HSE06 gives La on Hf's site next to Lu on Hf's site in monoclinic HfO2 (space group P21/c) (charge -1, spin 1/2, about C1 symmetry, nucleus: Hf with 7 O at 2.01 to 2.32 Å, 2.07 Å from the atom with the most spin) (remark: this charge is never the stable one; the isotropic part lacks core polarization) an A_iso(¹⁷⁷Hf) of -25.0 MHz and a ¹⁷⁷Hf anisotropic hyperfine parameter b (A∥ = a + 2b) of -1.02 MHz.